Computed values

hexagonal SiO2 [No. 180], +0.8% uniaxial deformation along [0001] | r²SCAN | strain energy Es: 0.272 meV/atom | uniaxial stress (tension positive): 0.861 GPa
BaNa4Y4 [I4/mmm] | r²SCAN | formation energy from the elements: 0.38 eV atom⁻¹
tetragonal NbMn3Pd12 [No. 123] | GGA-PBEsol | net magnetic moment μ: 0.83 μB per atom
tetragonal W5V2 [No. 139], using the Nb5V2 cell parameters | MS-B86bl | mean density of states in a window of roughly ±0.2 eV centred on EF: 0.586 states/eV per atom
tetragonal Hf2Ge [No. 140], +3% strain along the [110] axis, no transverse cell relaxation | WC | mean density of states in a window of roughly ±0.2 eV centred on EF: 0.433 states/eV per atom
Sr2LuNbO6 [C2/m] | HSE06 | ⟨d⟩ from the Lu site to its 6 NNs: 2.202 Å
rhombohedral CoNi4 [No. 166] | EAM (force field) (remark: without LO-TO splitting) | highest-frequency Γ mode without LO–TO splitting: 305 1/cm
Y4Co2InGa3 [Cm], +3% uniaxial strain along [010], other dimensions held | LDA | mean density of states in a window of roughly ±0.2 eV centred on EF: 0.969 states/eV per atom
Sr4ZnCdSi4O2S12 [P-4] | r²SCAN | effective mass of electrons: 0.40 mₑ
cubic KNbSe3 [No. 221] | HSE06 | mean atomic volume: 26.1 Å3/atom
VW7 [P4/mmm] | HSE06 | calculated energy band gap: 0.00 eV
tetragonal Rb2MgH4 [No. 139] | MACE-MPA-0 (machine-learned potential) | formation energy from the elements: -0.28 eV atom⁻¹
tetragonal Ti2RuGe2 [No. 127] | r²SCAN | mean density of states in a window of roughly ±0.2 eV centred on EF: 0.528 states/eV per atom | arithmetic mean of the Voigt and Reuss shear moduli: 91.37 GPa | VRH Young's modulus: 232.3 GPa | elastic stiffness constant C11: 295.1 GPa | elastic stiffness constant C12: 155.5 GPa | elastic stiffness constant C13: 108.5 GPa
half-Heusler MgCuSb [F-43m], +3% biaxial strain in the (001) plane | GGA-PBEsol | softest optical mode frequency at q = 0 (negative if unstable): 148.0 1/cm
Zn2Pt3 [R-3m] | PET-OMat-S (machine-learned potential) | softest optical mode frequency at q = 0 (negative if unstable): 31.29 1/cm
C10O10Mn2 [C2/c], on the lattice of C10O10Tc2 | r2SCAN+rVV10 (remark: doubtful) | effective mass of electrons: 5.94 mₑ